{"compound": "BAlP2", "space_group": "P-4m2, tetragonal", "system": "Hg incorporated on the Al sublattice, substituted fraction x = 1/8", "method": "PET-OMat-S+D3(BJ) (machine-learned potential)", "energy of substitution [eV]": 1.89}
{"compound": "zinc tin diphosphide (ZnSnP2)", "space_group": "P-4m2, tetragonal", "system": "Si incorporated on the P sublattice, substituted fraction x = 1/16", "method": "PBEsol", "remark": "doubtful: it includes the strain energy of another functional's geometry", "energy of substitution [eV]": 1.39}
{"compound": "ditantalum silicide (Ta2Si)", "space_group": "Fm-3m, cubic", "system": "B incorporated on the Si sublattice, substituted fraction x = 1/8", "method": "PBE", "energy of substitution [eV]": -0.02}
{"compound": "A15 Ti3Sb", "system": "Pb incorporated on the Sb sublattice, substituted fraction x = 1/8", "method": "MACE-MPA-0 (machine-learned potential)", "energy of substitution [eV]": 1.26}
{"compound": "carborundum (SiC)", "space_group": "P3m1, trigonal", "system": "B incorporated on the C sublattice (site 1 of 5), substituted fraction x = 1/20", "method": "r²SCAN+D3(BJ)", "remark": "doubtful: it includes the strain energy of another functional's geometry", "energy of substitution [eV]": 2.45}
{"compound": "MoWTa2P4", "space_group": "Amm2, orthorhombic", "system": "O incorporated on the P sublattice (next to 1 Mo, 4 Ta and 1 W), substituted fraction x = 1/12", "method": "PBEsol", "energy of substitution [eV]": 0.05}
{"compound": "elpasolite dipotassium sodium aluminum hexafluoride", "system": "Ag incorporated on the Na sublattice, substituted fraction x = 1/4", "method": "AM05", "remark": "doubtful: it includes the strain energy of another functional's geometry", "energy of substitution [eV]": 4.23}
{"compound": "In4HgMgS8", "space_group": "F-43m, cubic", "system": "Zn incorporated on the Hg sublattice, substituted fraction x = 1/4", "method": "LDA", "remark": "doubtful: it includes the strain energy of another functional's geometry", "energy of substitution [eV]": -0.73}
{"compound": "ordered Sn0.125Ge0.875", "space_group": "P3m1, trigonal", "system": "Bi incorporated on the Sn sublattice, substituted fraction x = 1/4", "method": "PET-OMat-S (machine-learned potential)", "energy of substitution [eV]": 0.63}
{"compound": "ordered Mg0.6Zn0.4O", "space_group": "R-3m, rhombohedral", "system": "Sb incorporated on the Mg sublattice (site 2 of 2), substituted fraction x = 1/12", "method": "PBE", "energy of substitution [eV]": 7.08}
{"compound": "AlGaO3", "space_group": "R32, rhombohedral", "system": "Sn incorporated on the Ga sublattice, substituted fraction x = 1/8", "method": "PBEsol+D3(BJ)", "remark": "doubtful: it includes the strain energy of another functional's geometry", "energy of substitution [eV]": 3.40}
{"compound": "Mo6C5", "space_group": "C2/m, monoclinic", "system": "B incorporated on the C sublattice (site 2 of 3), substituted fraction x = 1/15", "method": "PBEsol", "energy of substitution [eV]": -0.58}